Simulation summary

r2SCAN gives B bound to the Si vacancy in cobalt silicide CoSi₂ (Fm-3m, no. 225) (B with 4 Co and 3 Si neighbors) a minimum B-Co distance of 1.98 Å, a minimum B-Si distance of 2.33 Å and a B offset from the closest perfect-lattice Si position (a vacancy) of 0.51 Å.